Computed values

Crystal & Space group & Case & Theory & Result \\
\hline
solid hydrogen peroxide (HO) & - & +2.4% equibiaxial strain in (110) & DFT (LDA) & lowest q = 0 optical phonon frequency ν$_{opt}$ (minus sign if imaginary) 127.1 cm-1 \\
HfNi$_{4}$Si$_{4}$Ta & Cmmm & under an applied pressure of 20 GPa & DFT-HSE06 & lowest q = 0 optical phonon frequency ν$_{opt}$ (minus sign if imaginary) 114.2 cm-1 \\
PdRhTa$_{2}$ & P4/mmm & - & PET-OMat-S (machine-learned potential) & lowest q = 0 optical phonon frequency ν$_{opt}$ (minus sign if imaginary) 94.87 cm-1 \\
KAlO2 & P41212 & - & DFT-PBEsol & lowest q = 0 optical phonon frequency ν$_{opt}$ (minus sign if imaginary) -44.29 cm-1 \\
Cl$_{6}$KMgP & P312 & - & PET-MAD-S 1.6 (machine-learned potential) & lowest q = 0 optical phonon frequency ν$_{opt}$ (minus sign if imaginary) 32.41 cm-1 \\
MoN & P6$_{3}$/mmc & -2.4% equibiaxial strain in (11$\bar{2}$0) & DFT-PBEsol & lowest q = 0 optical phonon frequency ν$_{opt}$ (minus sign if imaginary) 122.1 cm-1 \\
Sc2S & P4/nmm & +1.5% biaxial strain in the (100) plane, other dimensions held & DFT-r2SCAN & lowest q = 0 optical phonon frequency ν$_{opt}$ (minus sign if imaginary) 110.4 cm-1 \\
Ba$_{2}$BrLuO$_{3}$ & P4/nmm & - & DFT-PBEsol & lowest q = 0 optical phonon frequency ν$_{opt}$ (minus sign if imaginary) 35.42 cm-1; average high-frequency dielectric constant 4.220; long-wavelength index of refraction (isotropic average) 2.054; birefringence (n$_{e}$ − n$_{o}$) 0.038 \\
BiTaZn & I4/mmm & - & DFT-PBEsol & lowest q = 0 optical phonon frequency ν$_{opt}$ (minus sign if imaginary) 69.48 cm-1 \\
HfZr2S2Se4 & P3m1 & +0.75% biaxial strain in the (0001) plane & r2SCAN+D3(BJ) & lowest q = 0 optical phonon frequency ν$_{opt}$ (minus sign if imaginary) 19.77 cm-1 \\
CdPbSn$_{2}$Te$_{4}$ & P2/m & under uniaxial strain of -0.8% in the [001] direction & PET-OMat-S (machine-learned potential) & lowest q = 0 optical phonon frequency ν$_{opt}$ (minus sign if imaginary) 12.93 cm-1 \\
NbTiVW & F$\bar{4}$3m & under an applied pressure of 1.5 GPa & DFT-r2SCAN & lowest q = 0 optical phonon frequency ν$_{opt}$ (minus sign if imaginary) 166.2 cm-1 \\
MnP-type GeNi & - & -0.8% equibiaxial strain in (010) & DFT-HSE06 & lowest q = 0 optical phonon frequency ν$_{opt}$ (minus sign if imaginary) 107.0 cm-1 \\
CHf$_{2}$Pb MAX phase & - & +0.75% equibiaxial strain in (0001) & PET-MAD-S 1.6 (machine-learned potential) & lowest q = 0 optical phonon frequency ν$_{opt}$ (minus sign if imaginary) 44.31 cm-1 \\
B$_{2}$Mn$_{2}$Si & Cmmm & (001) in-plane biaxial strain of -2.4%, no out-of-plane cell relaxation & DFT-PBEsol & lowest q = 0 optical phonon frequency ν$_{opt}$ (minus sign if imaginary) 208.2 cm-1 \\
CaP$_{2}$Ru$_{2}$ & I4/mmm & - & BEEF-vdW & lowest q = 0 optical phonon frequency ν$_{opt}$ (minus sign if imaginary) 152.2 cm-1 \\